PET-MAD (a learned potential) gives a Σ11(113) grain boundary in W with Cl in hole 1 and Cl in hole 2 and its tight atom taken out a GB segregation energy E_seg per defect of -3.09 eV, a grain boundary energy (GBE) of -0.636 J m-2 and a grain boundary excess volume of 1.18 Å.
PET-MAD (a learned potential) predicts that the silicon atom hopping along the O-Si⁴⁺-O linkage in model A of the amorphous SiO2 network (around site 79, Si-O-Si bond angles of 137° and 138°) has a total-energy change for the migration step of 0.292 eV and a hopping barrier of 1.80 eV.
a tunnelling model on r2SCAN (VASP, relaxed) gives silicon contacted by amorphous Ti0.50Si0.50 (wide sample 10) with the Si atom at site 1 of plane 1 (first neighbours: 1 Ti, 4 Si) replaced by C a base-10 logarithm of the contact resistivity in Ω·cm² of -9.11.
PET-MAD (a learned potential) predicts that As jump around site 14 at Si(111)/SiO2 (model D, path Te→Si⁴⁺→O, Te on one O site, Si-O-Si = 133°, 164°) has a formation energy with respect to the atom in crystalline silicon of 0.391 eV and a total-energy change for the migration step of 6.25 eV.
PET-MAD (a learned potential) predicts that phosphorus migrating along the Si(0)-Si(III)-O linkage at the interface between (110) silicon and SiO2 (model E, entry 50, 2.38 Å Si-Si bond, 145° Si-O-Si bridge angle) has a formation energy with respect to the atom in crystalline silicon of 2.54 eV and a total-energy change for the migration step of 1.40 eV.
r2SCAN (CP2K, relaxed) gives nitrogen migration along the C-O-Si⁴⁺ bridge with carbon in place of one Si⁴⁺ in model A of amorphous SiO2 (across 1: Si-O-Si angle of 119°) a formation energy with respect to the atom in crystalline silicon of 1.51 eV, a total-energy change for the migration step of 0.844 eV and a hopping barrier of 2.36 eV.
PET-MAD (a learned potential) predicts that a 3-fold supercell of the Σ11(113) copper grain boundary with carbon segregated to interstices 1 and 3 has a GB segregation energy E_seg per defect of -0.527 eV, a grain boundary energy (GBE) of -0.188 J m-2 and a grain boundary excess volume of 0.522 Å.
HSE06+SOC gives As_Si at the a-Pt0.50Si0.50/Si contact (sample 2, plane 1, site 1, neighbours: 2 Pt, 2 Si) a segregation energy relative to the bulk of -0.883 eV and an electron barrier height shift of -0.133 eV.
PET-MAD (a learned potential) gives an O adlayer on a monolayer Re film atop Ag on the Au(111) substrate an O adsorption energy at 1/4 ML coverage of -6.27 eV, a differential O adsorption energy from 1/4 to 1/2 ML of -4.66 eV, an O adsorption energy (θ = 1/2 → 1 ML) of -3.74 eV and a perpendicular O–substrate stretch at θ = 1/4 ML of 355 cm-1.
r2SCAN (VASP) gives O2 on a one-atom-thick Os overlayer on Zn(0001) (strained by +8%, O adatoms at 3/4 ML) an activation energy for O2 dissociation of 0.30 eV, a dissociative ΔE_ads of O2 of -3.38 eV and a work function before O2 adsorption of 6.08 eV.
DFT (r2SCAN) predicts that Al substituting for Si in plane 2 (site 3, 4 Si neighbors) at the a-Ti0.50Si0.50/Si interface, wide sample 6 has a dopant-induced volume change of 2.98 Å³, an energy left over after taking out the dopant atom of 0.0010 eV and a magnitude of the irreversible volume change left after dopant removal of 0.22 Å³.
OrbMol (a learned potential, on PBE0 structures) predicts that H3Si–Br bond activation via SiF2 insertion has an entrance-channel well depth of 13.92 kJ mol⁻¹, an insertion barrier ΔE‡ of 63.06 kJ mol⁻¹ and an E(products) − E(reactants) of -121.27 kJ mol⁻¹.